crystal & system & functional & remark & thermochemical threshold at 0 K [eV] \\
\hline
gas-phase dissociative ionization e⁻ + AlBr3(py) → AlBr2(py)⁺ + Br + 2 e⁻ & py: pyridine & ωB97M-V//ωB97X-D3(BJ) & not checked against measurements & 9.96 \\
loss of a neutral As atom on electron ionization of gaseous As(NH$_2$) to leave NH$_2$⁺ and 2 free electrons & - & ωB97M-V//ωB97X-D3(BJ) & not checked against measurements; a ground state's spin is unsure & 13.75 \\
H-atom loss on electron ionization of gaseous SiH$_2$(AsH$_3$) (products: SiH(AsH$_3$)⁺ + H + 2 e⁻) & - & B2GP-PLYP-D3(BJ)//ωB97X-D3(BJ) & not checked against measurements & 9.93 \\
gas-phase DEA reaction FeF$_2$(CO)$_4$ + e⁻ → FeF(CO)$_4$⁻ + F & - & ωB97M-V//ωB97X-D3(BJ) & not checked against measurements; far from the other functionals; the double hybrid and the other functionals disagree; a ground state's spin is unsure & 1.46 \\
gas-phase DEA reaction SiClBr$_3$ + e⁻ → SiClBr$_2$⁻ + Br & - & CCSD(T)//ωB97X-D3(BJ) & not checked against measurements & 0.73 \\
the gas-phase dissociative ionization e⁻ + TaH3 → TaH2 + H⁺ + 2 e⁻ & - & CCSD(T)//ωB97X-D3(BJ) & not checked against measurements; a ground state's spin is unsure & 16.80 \\
gas-phase dissociative electron attachment e⁻ + ZnEt(tBu) → Zn(tBu) + C2H5⁻ & - & r2SCAN-D4//ωB97X-D3(BJ) & not checked against measurements & 2.85 \\
the gas-phase dissociative ionization e⁻ + Ni(MeCp)2 → Ni(MeCp)⁺ + MeCp + 2 e⁻ & - & r2SCAN-D4//ωB97X-D3(BJ) & not checked against measurements; a ground state's spin is unsure & 10.16 \\